DFT results

PtBiS [P213] by WC => DOS within ~0.4 eV of EF 0.442 states/eV per atom
B3Al5As3Bi5 [R3m], fixed B3Al5As3Sb5 cell by GGA-PBEsol => DOS within ~0.4 eV of EF 0.168 states/eV per atom
Al8Te3Se [Amm2] by HSE06 => DOS within ~0.4 eV of EF 0.264 states/eV per atom
Ni2Cu4In7Sn [Pm] by mBEEF => DOS within ~0.4 eV of EF 0.417 states/eV per atom
InGa2Se4 [Pm], fixed InGa2S4 cell by rev-vdW-DF2 => DOS within ~0.4 eV of EF 0.184 states/eV per atom
Ag3Rh3Ir6Al4 [Cm], external pressure of 2 GPa by vdW-DF2 => DOS within ~0.4 eV of EF 0.851 states/eV per atom
TiMnCo4Si2 [P4/nmm] by r²SCAN => DOS within ~0.4 eV of EF 0.257 states/eV per atom, spin polarisation of the electronic states near the Fermi level 97.57 %, highest spin magnetic moment among all atomic sites 3.280 μ_B
CuIrAl10 [Pmmm], sheared by +2.25% between the [010] and [001] axes by r²SCAN => DOS within ~0.4 eV of EF 0.310 states/eV per atom, ΔE vs. the undeformed cell 1.098 meV/atom, stress in shear 0.994 GPa
CoPtNi3Al5 [I4mm], under biaxial strain of -3% in the (001) plane by GGA-PBEsol => DOS within ~0.4 eV of EF 0.465 states/eV per atom, ΔE vs. the undeformed cell 9.896 meV/atom, average in-plane stress (σxx + σyy)/2 (tensile > 0) -4.276 GPa
Ge6Si5C5 [Cm] by OFR2 => DOS within ~0.4 eV of EF 0.229 states/eV per atom
VSi2 [Pnma] by GGA-PBEsol => DOS within ~0.4 eV of EF 0.649 states/eV per atom
Ba5Ga6 [P-6m2] by HSE06 => DOS within ~0.4 eV of EF 0.499 states/eV per atom, isotropic shear modulus μ (Hill approximation) 19.72 GPa, Hill-averaged Young's modulus 48.22 GPa, single-crystal elastic constant C11 56.87 GPa, single-crystal elastic constant C12 9.12 GPa, single-crystal elastic constant C13 18.24 GPa